First-principles data

At the PET-OMat-S (machine-learned potential) level, LaAuGe2 (space group R-3m) shows a B_0 of 79 GPa.
At the WC level, Ge3P4 (space group Fd-3m, no. 227) shows a ΔH_f of 0.25 eV atom⁻¹.
At the HISS level, La2NiPdMn2Ge4 (space group C222) shows a theoretical VBM–CBM gap of 0.00 eV.
According to DFT (r2SCAN), SnCuF6 (space group P-1, no. 2) (ε_[010] = -1.5%, uniaxial) has a lowest optical-branch frequency at the BZ center (negative for an imaginary mode) of 113.4 cm^-1.
At the PET-OMat-S (machine-learned potential) level, Pr2CaS3 (space group P-3m1, no. 164) shows a ΔH_f of -2.06 eV atom⁻¹.
According to DFT-PBEsol, Al5Mo3 (space group Cmmm, no. 65) has a B_0 of 166 GPa.
According to EAM (force field), NiPt2Fe3 (space group P4/mmm, no. 123) has a highest Γ-point phonon frequency of the simulation cell of 294.1 cm^-1.
At the LMBJ level, PbCd4Se5 (space group Imm2) shows a harmonic average of the effective mass of holes over crystal directions of 2.184 m₀.
According to hybrid DFT (HSE06), CdSiAs2 (space group P-4m2) (remark: doubtful: it includes the strain energy of another functional's geometry) has a ΔH_f of -0.11 eV atom⁻¹. As measured, CdSiAs2 (I-42d) has a formation enthalpy of -74.5 kJ/mol.
According to LAK, ZnY2GeO6 (space group R-3, no. 148) (remark: doubtful: it includes the strain energy of another functional's geometry) has a ΔH_f of -2.83 eV atom⁻¹.
According to DFT (r2SCAN), InMgZr2 (space group Cmmm, no. 65) has a ΔH_f of -0.22 eV atom⁻¹.
According to DFT-PBEsol, Ni6CuNb (space group Cmmm, no. 65) ((001) biaxial strain, ε = -1%) has a mean atomic volume of 11.2 Å³/atom.
At the DFT (r2SCAN) level, ZnLa2VO6 (space group R-3) shows a magnetic moment per atom of 0.10 μ_B/atom.
At the DFT-PBEsol level, ScCaTeSe (space group R3m, no. 160) (lattice parameters set to CaYTeSe values) shows an average DOS within approximately ±0.2 eV of the Fermi level of 0.571 states/eV per atom, a mean Fermi velocity ⟨v_F⟩ of 3.879 10⁵ m/s, a ħω_p (directional average) of 3.305 eV, a basal-plane Drude plasma energy ħω_p of 3.619 eV, a ħω_p,c of 2.567 eV and a direction-averaged resistivity scaling figure of merit (ρ_0λ) of 20.19 10⁻¹⁶ Ω m².
According to MACE-MPA-0 (machine-learned potential), Al3BP3As (space group Pmm2, no. 25) ((001) biaxial strain, ε = -1.5%) has a strain energy per atom of 3.078 meV atom⁻¹ and an average of the two in-plane principal stresses (tension taken as positive) of -1.741 GPa.
At the MS-B86bl level, SnGe7C4 (space group P3m1, no. 156) (ε_[11-20] = +0.5%, uniaxial) shows a theoretical VBM–CBM gap of 0.00 eV.